Calculated properties

formula, symmetry, system, method, remark, result
Co2Ni2Pt, I4/mmm, -, PBEsol, -, electronic density of states near the Fermi level (within about 0.2 eV) 1.172 states/eV per atom; near-EF spin polarization -63.11 %; polycrystalline shear modulus in the Voigt-Reuss-Hill approximation 109.4 GPa; Young's modulus (Voigt–Reuss–Hill average) 285.3 GPa; elastic stiffness constant C11 430.5 GPa; elastic stiffness constant C12 119.7 GPa
PdRh4Ti5, P4/mmm, "magnesium substitutional on titanium (Mg_Ti) (site 1 of 3), 1-in-20 replacement", r2SCAN, -, electronic density of states near the Fermi level (within about 0.4 eV) 1.084 states/eV per atom
ZnGePAs, Cc, "(010) surface, 15.7 Å film", WC, -, CBM depth below vacuum 4.55 eV
Co2Ni3Pt, Amm2, -, r2SCAN, -, V/N 11.6 Å3/atom
Pt2Ti, Immm, "(010) surface plane, 7.5 Å thick film", HSE06, doubtful: it includes the strain energy of another functional's geometry, specific surface energy 2.73 J/m2
beta-Mn-type Al2CMo3, -, -, OFR2, doubtful: it includes the strain energy of another functional's geometry, formation energy per atom -0.22 eV atom⁻¹
CaMnOS, Cmc2_1, "(100) surface plane, 3.7 Å thick film", HISS, "not the ground state; doubtful: the cells may differ in a second way, such as a distortion that only some of them made, so their differences needn't come from the stated change", VBM depth below vacuum 5.23 eV
HgMg2Se3, Cc, -, PBEsol, -, V/N 27.0 Å3/atom
Ag2HgSe2SiTe2, C2, "neutral selenium on the silicon site (Se_Si), 32-atom cell, chemical potentials of the pure elements", vdW-DF2, doubtful: it includes the strain energy of another functional's geometry, defect formation energy 2.01 eV
Hf3Si, -, "thin film exposing the (100) face, thickness ≈ 11 Å, Zr substituted for the outermost Hf", r2SCAN, -, work function 3.58 eV
LaNi4Zn2, I4/mmm, -, PBEsol, -, electronic density of states near the Fermi level (within about 0.2 eV) 0.711 states/eV per atom; polycrystalline shear modulus in the Voigt-Reuss-Hill approximation 45.19 GPa; Young's modulus (Voigt–Reuss–Hill average) 121.6 GPa; elastic stiffness constant C11 193.8 GPa; elastic stiffness constant C12 115.1 GPa; elastic stiffness constant C13 91.97 GPa
AlFeLa2O6, I4/m, "ruthenium substitutional on iron (Ru_Fe), 1-in-4 replacement", AM05, not the ground state, total spin moment per cell 16 Bohr magnetons; highest spin magnetic moment among all atomic sites 3.951 Bohr magnetons